Calculated properties

Calculations on the (100) surface of CuMgS2 (C2/m) (10.0 Å film) with MACE-MPA-0 (machine-learned potential) yield a γ_surf of 0.27 J m⁻².
With PET-OMat-S (machine-learned potential), we obtain for the (11-20) facet of AlGaInAs3 (P3m1) (6.2 Å thick layer) a γ_surf of 0.56 J m⁻².
Calculations on the (100) facet of ordered Hf0.5Ti0.5O2 (C2/m) (10.0 Å thick layer) with PBE+U (remark: doubtful: it includes the strain energy of another functional's geometry) yield a γ_surf of 1.19 J m⁻².
Calculations on the (11-20) facet of NiCoSi4 (R-3m) (3.8 Å thick layer) with SevenNet-0 (machine-learned potential) yield a γ_surf of 1.07 J m⁻².
With PW91, we obtain for the (001) facet of β-nickel hydride (5.6 Å thick layer) (remark: doubtful: it includes the strain energy of another functional's geometry) a γ_surf of 1.23 J m⁻².
With LDA, we obtain for the (100) facet of MgGeO3 (magnesium metagermanate) (C2/m) (5.3 Å thick layer) (remark: doubtful: it includes the strain energy of another functional's geometry) a γ_surf of 1.15 J m⁻².
With MACE-MPA-0 (machine-learned potential), we obtain for the (001) facet of rock-salt cadmium oxide (11.8 Å thick layer) a γ_surf of 0.52 J m⁻². Experiment gives CdO (Fm-3m) a mean surface energy of 0.5 J/m² (rough surface enthalpy from heat of dissolution of powder, heat of solution calorimetry).
With GGA-PBEsol, we obtain for the (11-20) facet of ordered InAs0.5Sb0.5 (R3m) (8.9 Å thick layer) a γ_surf of 0.43 J m⁻².
With EAM (force field), we obtain for the (0001) surface of 4H-Au (P63/mmc) (16.8 Å film) a γ_surf of 0.78 J m⁻². When Au (Fm-3m) is measured, the mean surface energy is 1.39 J/m² (at the melting point).
With r²SCAN, we obtain for the (111) facet of simple cubic germanium (4.6 Å thick layer) a γ_surf of 0.67 J m⁻². When Ge (Fd-3m) is measured, the surface energy is 1.06 J/m² ((111) face, specific surface energy of cleavage plane, near liquid nitrogen temperature).
Calculations on the (001) facet of AlMg (P2/m) (7.6 Å thick layer) with MACE-MPA-0 (machine-learned potential) yield a γ_surf of 0.59 J m⁻².
Calculations on the (010) facet of ordered LiCl0.75Br0.25 (C2/m) (5.5 Å thick layer) with GGA-PBEsol yield a γ_surf of 0.39 J m⁻².
Calculations on the (11-20) facet of Zn4SSe2Te (P3m1) (8.0 Å thick layer) with GGA-PBEsol yield a γ_surf of 0.28 J m⁻².
Calculations on the (100) facet of tetragonal zirconium oxysulfide (P4/nmm) (9.0 Å thick layer) with LDA (remark: doubtful: it includes the strain energy of another functional's geometry) yield a γ_surf of 1.35 J m⁻².
With PBE+D3(BJ), we obtain for the (11-20) surface of InAlAsSb (R3m) (8.6 Å film) (remark: doubtful: it includes the strain energy of another functional's geometry) a γ_surf of 0.55 J m⁻².
Calculations on the (100) facet of CuNi (C2/m) (9.9 Å thick layer) with CHGNet 0.3.0 (machine-learned potential) yield a γ_surf of 1.58 J m⁻².
Calculations on the (100) facet of Sn8PdPt (C222) (13.1 Å thick layer) with GGA-PBE yield a γ_surf of 0.68 J m⁻².
With GGA-PBE, we obtain for the (110) surface of CsCl-type LiPd (Pm-3m) (8.3 Å film) a γ_surf of 1.01 J m⁻².
Calculations on the (10-10) facet of HfSi (hafnium monosilicide) (P63/mmc) (13.0 Å thick layer) with GGA-PBE yield a γ_surf of 1.34 J m⁻².
Calculations on the (11-20) facet of CdMgAsCl (P3m1) (4.4 Å thick layer) with GGA-PBEsol yield a γ_surf of 0.25 J m⁻².
With PET-OMat-S (machine-learned potential), we obtain for the (11-20) facet of Al3NiPd (P3m1) (4.1 Å thick layer) a γ_surf of 1.39 J m⁻².
With revPBE, we obtain for the (11-20) surface of In3P2Sb (P3m1) (4.3 Å film) (remark: doubtful: it includes the strain energy of another functional's geometry) a γ_surf of 0.29 J m⁻².
Calculations on the (100) facet of Nb3B2 (P4/mbm) (12.4 Å thick layer) with GGA-PBEsol (remark: doubtful: it includes the strain energy of another functional's geometry) yield a γ_surf of 3.43 J m⁻².
With LDA, we obtain for the (11-20) facet of AlCuTi (P3m1) (5.6 Å thick layer) (remark: doubtful: it includes the strain energy of another functional's geometry) a γ_surf of 1.84 J m⁻².